Computed values

- 4H-carborundum (P6_3mc, no. 186), defect pair of a gallium dopant on a silicon site and a scandium dopant on a silicon site, 4H polytype, charge -1, spin 1/2, on the hexagonal site of Si and the quasi-cubic site of Si, about Cs symmetry, nucleus: C with 2 Si at 1.82 to 1.83 Å, 1 Ga at 2.00 Å and 1 Sc at 2.12 Å, with the most spin: PBEsol on HSE06 geometries ¹³C Fermi contact term a 34.2 MHz, dipolar ¹³C hyperfine coupling constant T (A∥ = a_iso + 2T) 38.1 MHz, net unpaired spin inside the atomic Voronoi polyhedron 0.400 electrons
- C (Fd-3m), S on C's site, charge -1, spin 1/2, about C2v symmetry, nucleus: C with 3 C at 1.44 to 1.54 Å and 1 S at 1.71 Å, 1.71 Å from the atom with the most spin, mean of 2 alike: r²SCAN on HSE06 geometries (remark: probably depends on the cell's size; in a test radical the isotropic part was over 25% off the all-electron value) ¹³C Fermi contact term a 12.4 MHz, dipolar ¹³C hyperfine coupling constant T (A∥ = a_iso + 2T) 2.05 MHz